Calculations on Cl solute at the (10-13)[1-210] symmetrical tilt grain boundary in hcp Ru (Ru-site substitution at the loosest site, GB area per solute 0.67 nm²) with r2SCAN (remark: this method missed its lab check) yield a segregation energy relative to a substitutional site in bulk Ru (negative = favorable segregation) of -0.84 eV.